Calculated properties

formula	space group	functional	remark	net magnetic moment μ [μB/atom]
RbPrF4	Pnma	r²SCAN+rVV10	4f moments left out	0.00
Ni6B5	Pnma	r2SCAN meta-GGA	-	0.00